First-principles data

At the r2SCAN level, rhombohedral ScTi<sub>3</sub>Mn<sub>8</sub> in R3m shows a maximum local magnetic moment of 2.94 μB, a net magnetization of 0.49 T and a magnitude of the spin polarization at the Fermi level of 20 %.

According to r2SCAN, Ta9N8 in P-6m2 has a B<sub>0</sub> of 327 GPa.

According to HSE06, orthorhombic AlB<sub>2</sub>P<sub>3</sub> in Imm2 has a theoretical band-gap energy of 1.16 eV.

According to r2SCAN, tetragonal Cu<sub>4</sub>WO<sub>5</sub> in P4<sub>2</sub>/mcm has a density of 6.70 g/cc, a cohesive energy E<sub>c</sub> of 4.97 eV atom⁻¹ and a density of states at the Fermi energy of 0.076 per eV per atom.

At the r2SCAN level, HgZn3S4 in Pmn21 shows a net spin moment of 0.00 Bohr magnetons per atom.

According to rev-vdW-DF2, rhombohedral Sb<sub>2</sub>Te<sub>2</sub>S in R-3m has a density of 5.91 g/cc, a decomposition energy ΔE<sub>d</sub> (compound minus competing phases) of -8 meV/atom and a density of states at the Fermi energy of 0.00 per eV per atom.

At the r2SCAN level, orthorhombic Sr<sub>9</sub>LaNi<sub>5</sub>O<sub>20</sub> in Imm2 shows a formation energy of -2.30 eV atom⁻¹.

At the r2SCAN level, triclinic In<sub>2</sub>WO<sub>3</sub> in P-1 shows a net spin moment of 0.00 Bohr magnetons per atom.

According to r2SCAN, tetragonal ZnAl<sub>2</sub>Si<sub>2</sub> in P4/mmm has a formation energy of 0.28 eV atom⁻¹.

At the PBEsol level, hexagonal Ti<sub>2</sub>W<sub>2</sub>PtC<sub>3</sub> in P6<sub>3</sub>/mmc shows a modulus of rigidity of 127.2 GPa and a tensile modulus of 334 GPa.

At the r2SCAN level, orthorhombic Rh<sub>4</sub>As<sub>3</sub> in Pnma shows a V/N of 15.5 Å3/atom.

At the r²SCAN+rVV10 level, the (100) surface of AsTeBr in F-43m shows a surface energy per unit area of 0.27 J m-2.